Computed values

SiH2Cl2/Si(100)-p(2×2), clean surface with buckled dimers (adsorbed without dissociation, 0.85/nm²) was studied in r2SCAN+rVV10 (remark: at best metastable, as a reacted form is lower in r2SCAN+rVV10), where its shortest adsorbate–surface Cl–Si distance equals 2.68 Å, its largest change in Si–Cl bond distance upon adsorption equals 0.056 Å and its largest change in Si–H bond distance upon adsorption equals -0.006 Å.